La1 Li4 Te4 (P-3m1) by r²SCAN+D4 → magnetic moment 0.0 μB per atom
Tc1 Ti1 W2 (Pmma) by r2SCAN meta-GGA → magnetic moment 0.0 μB per atom
Ga1 Pt3 Zn2 (Pmmm) by optB86b-vdW → magnetic moment 0.0 μB per atom
Al2 As4 Ca1 Ge2 (P-3m1) by HSE06 hybrid DFT → magnetic moment 0.0 μB per atom
BaLaMgTaO6 (C2/m) by r2SCAN meta-GGA → magnetic moment 0.0 μB per atom
Ce1 I1 N1 (P4/nmm) by r²SCAN+rVV10 → magnetic moment 0.0 μB per atom
Li2TaNbO4 (P-6m2) by r2SCAN meta-GGA → magnetic moment 0.0 μB per atom
zinc sulfide (ZnS) (Pnma) by r²SCAN+D4 → magnetic moment 0.0 μB per atom